Calculated properties

HfO2 (space group Pca21), C on O's site next to interstitial H, charge -3, at a 4-fold site of O, C1 symmetry
functional: r2SCAN
mean H–Hf distance (defect H to 2 Hf neighbours): 2.001 Å
mean C–Hf distance (defect C to 4 Hf neighbours): 2.105 Å
net μ_spin: 0 μ_B